Simulation summary

When the Ca_Al–Cl_O center in alpha-Al2O3 in R-3c (lowest-energy configuration for each charge state) is calculated with HSE06 (remark: the supercell may bias an open shell's anisotropy; not checked against measurements), the min eig(Pij), elastic dipole tensor, q = +1, EF − E_VBM = 0 (positive for expansion) is 29.1 eV, the intermediate principal value of the elastic dipole tensor (positive = expansive) for charge state +1, Fermi level at the VBM is 34.0 eV and the P_max(q = +1, EF = E_VBM), largest eigenvalue of the elastic dipole tensor (positive = expansion) is 47.1 eV.
When Sn on Si's site next to interstitial H in α-quartz SiO2 in P3221 (in its lowest form at each charge) is calculated with r2SCAN (remark: the supercell may bias an open shell's anisotropy; not checked against measurements), the lowest principal elastic dipole moment at charge 0 (positive sign: defect expands the lattice) is 4.3 eV, the intermediate principal elastic dipole component, charge 0 (sign convention: positive = expansive) is 5.8 eV and the largest principal value of the elastic dipole tensor in charge state 0 (positive for lattice expansion) is 11.2 eV.
When the Ca_Ga–Sn_Ga center in beta-Ga2O3 in C2/m (lowest-energy configuration for each charge state) is calculated with HSE06 (remark: the supercell may bias an open shell's anisotropy; not checked against measurements), the min eig(Pij), elastic dipole tensor, q = +1, EF − E_VBM = 0 (positive for expansion) is 17.5 eV, the intermediate principal value of the elastic dipole tensor (positive = expansive) for charge state +1, Fermi level at the VBM is 22.0 eV and the P_max(q = +1, EF = E_VBM), largest eigenvalue of the elastic dipole tensor (positive = expansion) is 25.7 eV.
When the Al_Si–Sb_Si center in Si (lowest-energy configuration for each charge state) is calculated with DD-r2SCAN, the lowest principal elastic dipole moment at charge 0 (positive sign: defect expands the lattice) is 9.5 eV, the intermediate principal elastic dipole component, charge 0 (sign convention: positive = expansive) is 10.4 eV and the largest principal value of the elastic dipole tensor in charge state 0 (positive for lattice expansion) is 10.4 eV.